1. TiSi2(001) (Strukturbericht C54, clean surface), surface Ti atom (bonded to H and 8 Si, and to C and Al of the adsorbate; 0.1 Å above the adsorbate-free surface's top heavy atom) beside intact adsorbed AlMe2(OiPr), coverage 0.64 per nm²: RPBE ΔSCF on r²SCAN+rVV10 geometries (remark: its lab check passed, but had no case like this; the thin slab distorts; the surface is metastable, as it has a lower form; its calibration, in a metal, may not carry over; a bond of the surface opens) Ti 2p3/2 core-level binding energy relative to EF (calibrated against one experimental peak) 454.02 eV
2. bare (100) face of TiN, surface Ti atom (bonded to 5 N, and to N of the adsorbate; level with the adsorbate-free surface's top heavy atom; one of 2 alike) beside intact adsorbed Hf(NMe2)4, coverage 0.86 per nm²: r²SCAN ΔSCF on r²SCAN+rVV10 geometries (remark: its lab check passed, but had no case like this; its calibration, in a metal, may not carry over) Ti 2p3/2 core-level binding energy relative to EF (calibrated against one experimental peak) 454.91 eV